First-principles data

The (010) facet of lanthanum aluminum silicide La2AlSi in P21/m (12.2 Å thick film) was studied in r²SCAN, where its γ_surf equals 0.99 J/m2.
the magnesium cadmium selenide Mg2CdSe3 in Cc was studied in r²SCAN, where its harmonic average of the effective mass of holes over crystal directions equals 0.483 mₑ.
Within HSE06, Co replacing Sn in A15 Nb3Sn in Pm-3n (sublattice concentration 1/8) is found to have a D(E) averaged from about 0.4 eV below to about 0.4 eV above EF of 0.857 states/eV per atom.
Sc2Hf3Zr3N8 in Fmmm was studied in PET-OMat-S (machine-learned potential), where its S-wave velocity of the polycrystalline material equals 4.151 km s⁻¹ and its Debye temperature (elastic) equals 601.9 K.
Within PBEsol+DMFT, the (001) surface of TiTa2W4 in C2/m (7.1 Å film) is found to have a calculated E_gap of 0.00 eV.
Within PBEsol, the neutral Sn self-interstitial in L12 LaSn3 in Pm-3m (32-atom supercell) is found to have a D(E) averaged from about 0.4 eV below to about 0.4 eV above EF of 0.538 states/eV per atom.
Fe6In2SnPb3 in Imm2 was studied in PET-OMat-S (machine-learned potential) (remark: not the ground state), where its volume equals 19.2 Å³/atom.
Experimentally, LaRhIn (P-62m) has a = 7.61, c = 4.129 Å (Fe2P type). Within r²SCAN, intermetallic LaRhIn in P-62m is found to have a cell parameter a of 7.648 Å, a c of 4.130 Å, a D_calc of 8.493 g/cm3, a ⟨dNN⟩ of 2.924 Å and a shortest interatomic distance of 2.785 Å.